Simulation summary

DFT (r2SCAN) run on polar orthorhombic ZrO₂ (space group 29) with cation-site Na at 6.25% and compensating O vacancies on 4.69% of the O sublattice, zero stress, single Zr₃₀Na₂O₆₁ SQS, single domain, axis 1 ∥ long axis, axis 3 ∥ P (fluorite reference) (remark: not checked against measurements) finished: elastic stiffness constant C44 = 68 GPa, elastic stiffness constant C55 = 65 GPa, elastic stiffness constant C66 = 89 GPa